First-principles data

r²SCAN+rVV10 run on FeNi7B4 [Cmm2] finished: total magnetic moment per atom = 0.24 Bohr magnetons per atom